At the r2SCAN level, MgRhSi<sub>3</sub> [#44] shows a plasma energy of 4.21 eV, an rms electron group velocity at E<sub>F</sub> of 6.75 ×10⁵ m/s, a figure of merit ρ<sub>0λ</sub> of 19.6 ×10⁻¹⁶ Ω m², a min. plasma freq. of 3.82 eV, a ħω_p (max) of 4.83 eV and a figure of merit ρλ along the optimal transport axis of 14.8 ×10⁻¹⁶ Ω m².

According to r2SCAN, B<sub>3</sub>MgV [#63] has a plasma energy of 3.04 eV, an rms electron group velocity at E<sub>F</sub> of 4.72 ×10⁵ m/s, a figure of merit ρ<sub>0λ</sub> of 25.8 ×10⁻¹⁶ Ω m², a min. plasma freq. of 1.75 eV, a ħω_p (max) of 3.87 eV and a figure of merit ρλ along the optimal transport axis of 15.6 ×10⁻¹⁶ Ω m².

At the r2SCAN level, GaIrRuSc [#216] shows a plasma energy of 4.87 eV, an rms electron group velocity at E<sub>F</sub> of 4.47 ×10⁵ m/s and a figure of merit ρ<sub>0λ</sub> of 9.94 ×10⁻¹⁶ Ω m².

According to r2SCAN, CrHf<sub>2</sub>Rh [#123] has a plasma energy of 3.75 eV, an rms electron group velocity at E<sub>F</sub> of 4.34 ×10⁵ m/s, a figure of merit ρ<sub>0λ</sub> of 16.2 ×10⁻¹⁶ Ω m², a min. plasma freq. of 2.72 eV, a ħω_p (max) of 4.17 eV and a figure of merit ρλ along the optimal transport axis of 13.1 ×10⁻¹⁶ Ω m².

At the r2SCAN level, AgIn<sub>2</sub>Mg<sub>5</sub>Pt<sub>2</sub> [#127] shows a plasma energy of 5.09 eV, an rms electron group velocity at E<sub>F</sub> of 7.40 ×10⁵ m/s, a figure of merit ρ<sub>0λ</sub> of 15.2 ×10⁻¹⁶ Ω m², a min. plasma freq. of 4.33 eV, a ħω_p (max) of 6.34 eV and a figure of merit ρλ along the optimal transport axis of 11.0 ×10⁻¹⁶ Ω m².

According to r2SCAN, Ag<sub>3</sub>Zn [#194] has a plasma energy of 7.96 eV, an rms electron group velocity at E<sub>F</sub> of 12.2 ×10⁵ m/s, a figure of merit ρ<sub>0λ</sub> of 10.1 ×10⁻¹⁶ Ω m², a min. plasma freq. of 7.41 eV, a ħω_p (max) of 8.95 eV and a figure of merit ρλ along the optimal transport axis of 8.22 ×10⁻¹⁶ Ω m².

At the r2SCAN level, AgPdPt<sub>6</sub> [#38] shows a plasma energy of 4.96 eV, an rms electron group velocity at E<sub>F</sub> of 3.16 ×10⁵ m/s, a figure of merit ρ<sub>0λ</sub> of 7.14 ×10⁻¹⁶ Ω m², a min. plasma freq. of 4.53 eV, a ħω_p (max) of 5.17 eV and a figure of merit ρλ along the optimal transport axis of 6.70 ×10⁻¹⁶ Ω m².

At the r2SCAN level, Ga<sub>7</sub>Zn<sub>5</sub> [#12] shows a plasma energy of 8.99 eV, an rms electron group velocity at E<sub>F</sub> of 12.7 ×10⁵ m/s, a figure of merit ρ<sub>0λ</sub> of 8.26 ×10⁻¹⁶ Ω m², a min. plasma freq. of 7.87 eV, a ħω_p (max) of 9.62 eV and a figure of merit ρλ along the optimal transport axis of 7.15 ×10⁻¹⁶ Ω m².